| formula | case | method | remark | net Bader charge of that nitrogen atom [e] |
|---|---|---|---|---|
| N_O in amorphous In-Zn oxide (In:Zn = 5:1) | charge 0, with N bonded to Zn at 1.93 Å, In at 2.16 Å, In at 2.30 Å, Zn at 2.32 Å | r2SCAN | a learned potential made the glass | -1.12 |
| N on O's site in amorphous In-Ga-Zn oxide (In:Ga:Zn = 1:1:2) | charge 0, with N bonded to Zn at 2.01 Å, In at 2.10 Å, In at 2.15 Å, Zn at 2.22 Å | r2SCAN | a learned potential made the glass | -1.18 |
| N_O in amorphous In-Ga-Zn-O (In:Ga:Zn = 3:1:1) | charge 0, with N bonded to In at 2.12 Å, In at 2.17 Å, In at 2.20 Å | r2SCAN | a learned potential made the glass | -1.12 |
| N on O's site in amorphous In-Ga oxide (In:Ga = 1:5) | charge 0, with N bonded to Ga at 1.92 Å, Ga at 1.98 Å, In at 2.18 Å | r2SCAN | a learned potential made the glass | -1.14 |
| N_O in amorphous In-Ga-Zn-O (In:Ga:Zn = 2:2:1) | charge 0, with N bonded to In at 2.07 Å, In at 2.08 Å, In at 2.11 Å | r2SCAN | a learned potential made the glass | -1.14 |
| N on O's site in amorphous In-Zn oxide (In:Zn = 2:1) | charge 0, with N bonded to Zn at 2.03 Å, In at 2.19 Å, In at 2.22 Å, In at 2.32 Å | r2SCAN | a learned potential made the glass | -1.24 |
| N_O in amorphous Ga-Zn oxide (Ga:Zn = 2:1) | charge 0, with N bonded to Ga at 1.91 Å, Ga at 1.94 Å, Ga at 1.97 Å | r2SCAN | a learned potential made the glass | -1.20 |
| N_O in amorphous In-Ga-Zn-O (In:Ga:Zn = 2:1:3) | charge 0, with N bonded to Zn at 1.95 Å, Zn at 2.03 Å, In at 2.26 Å, In at 2.37 Å | r2SCAN | a learned potential made the glass | -1.19 |
| N_O in amorphous In-Ga oxide (In:Ga = 3:1) | charge 0, with N bonded to Ga at 1.91 Å, In at 2.07 Å, In at 2.08 Å | r2SCAN | a learned potential made the glass | -1.12 |
| N_O in amorphous In-Ga-Zn-O (In:Ga:Zn = 5:1:3) | charge 0, with N bonded to Zn at 2.03 Å, In at 2.13 Å, In at 2.17 Å, In at 2.44 Å | r2SCAN | a learned potential made the glass | -1.21 |
| N_O in amorphous In-Zn oxide (In:Zn = 1:2) | charge 0, with N bonded to Zn at 1.87 Å, Zn at 1.89 Å, Zn at 1.90 Å | r2SCAN | a learned potential made the glass | -1.12 |
| N_O in amorphous In-Ga-Zn-O (In:Ga:Zn = 1:2:1) | charge 0, with N bonded to Ga at 1.92 Å, Zn at 1.94 Å, In at 2.31 Å | r2SCAN | a learned potential made the glass | -1.14 |
| N_O in amorphous In-Ga-Zn-O (In:Ga:Zn = 3:2:1) | charge 0, with N bonded to Ga at 1.92 Å, Zn at 1.95 Å, In at 2.24 Å | r2SCAN | a learned potential made the glass | -1.13 |
| N on O's site in amorphous In-Zn oxide (In:Zn = 1:5) | charge 0, with N bonded to Zn at 1.93 Å, Zn at 1.94 Å, Zn at 1.94 Å, Zn at 1.97 Å | r2SCAN | a learned potential made the glass | -1.30 |
| N on O's site in amorphous Ga-Zn oxide (Ga:Zn = 1:1) | charge 0, with N bonded to Ga at 1.89 Å, Ga at 1.91 Å, Zn at 1.93 Å | r2SCAN | a learned potential made the glass | -1.17 |
| N on O's site in amorphous InGaZnO4 (cooled at 270 K/ps) | charge 0, with N bonded to Ga at 1.90 Å, In at 2.18 Å, In at 2.34 Å | r2SCAN | a learned potential made the glass | -1.13 |